First-principles data

* TiNb2N3 [P4/mmm]: revPBE (remark: doubtful: it includes the strain energy of another functional's geometry) E_form -1.3 eV per atom
* BaSrMgO3 [Imm2]: DFT-PBEsol E_form -2.5 eV per atom
* RuMnCoSi [F4̄3m]: DFT-PBEsol E_form -0.4 eV per atom
* Ba₂SO [P4/mmm]: SevenNet-0 (machine-learned potential) E_form -2.2 eV per atom
* CuInI4 [P2/m]: PBE+D3(BJ) E_form -0.6 eV per atom
* HfTa3Al2C2 [P3m1]: DFT-PBEsol (remark: doubtful: it includes the strain energy of another functional's geometry) E_form -0.6 eV per atom
* Pb₄SnS₅ [Immm]: DFT (LDA) E_form -0.6 eV per atom
* TiO₂ (titanium dioxide) [P3₂21]: SevenNet-l3i5 (machine-learned potential) E_form -3.0 eV per atom; vs experimental value: TiO2 (tetragonal (γ)): formation enthalpy -3.26 eV/atom (298 K)
* Sc4InN5 [R-3m]: DFT (LDA) (remark: doubtful: it includes the strain energy of another functional's geometry) E_form -1.8 eV per atom
* Mg2SSe [R3m]: DFT-r2SCAN (remark: doubtful: it includes the strain energy of another functional's geometry) E_form -1.6 eV per atom
* Ga₅ScN₆ [P3m1]: DFT-PBE E_form -0.6 eV per atom
* Co₆MnO₈ [R3̄m]: PBE+U E_form -1.4 eV per atom
* ordered Sn₀.₇₅Ge₀.₂₅O₂ [Pmmm]: SevenNet-0 (machine-learned potential) E_form -1.6 eV per atom
* ordered Mg₀.₇₅Zn₀.₂₅O [Pm3̄m]: DFT-PBE E_form -2.4 eV per atom
* MgCdZnSe₃ [P3m1]: WC E_form -0.8 eV per atom
* Ti₃AlGe [Pm3̄m]: PET-MAD-S 1.6 (machine-learned potential) E_form 0.2 eV per atom
* PtNiSi [P3m1]: DFT-PBE E_form -0.5 eV per atom
* PdCoOSe [R3m]: DFT-PBE E_form -0.3 eV per atom
* LiRuGa₂ [Fm3̄m]: MS2 E_form -0.4 eV per atom
* YScBN₃ [Imm2]: DFT-PBEsol E_form -0.9 eV per atom
* TaNbCN [R3m]: DFT-PBE E_form -0.8 eV per atom
* Cs3Na3O2Br2 [Fmmm]: DFT-PBE E_form -1.3 eV per atom
* TiVWGe₆ [P2]: DFT-PBE E_form -0.2 eV per atom
* MgGeO₃ (magnesium metagermanate) [R32]: PBE+D3 (remark: doubtful: it includes the strain energy of another functional's geometry) E_form -2.0 eV per atom; vs experimental value: MgGeO3 (phase not stated): formation enthalpy -1208.3 kJ/mol (298 K)
* Mo₃TaS₈ [P6̄m2]: DFT (LDA) (remark: doubtful: it includes the strain energy of another functional's geometry) E_form -1.2 eV per atom
* Co₂Ni₂GeSi₃ [Pm]: DFT-PBE (remark: doubtful: it includes the strain energy of another functional's geometry) E_form -0.4 eV per atom
* W₃PtS₅Se₃ [P3m1]: rev-vdW-DF2 E_form -0.6 eV per atom
* Cd₂GaTaAs₄ [Pmm2]: DFT-PBEsol E_form 0.0 eV per atom
* ordered GaP₀.₈As₀.₂ [R3m]: DFT (LDA) E_form -0.4 eV per atom
* Cs₂AuInI₆ [P4/mmm]: DFT-PBEsol E_form -1.0 eV per atom
* Sc2SiO5 [Cmc21]: DFT-PBE E_form -3.1 eV per atom
* InGa5P6 [P3m1]: PET-OMat-S (machine-learned potential) E_form -0.4 eV per atom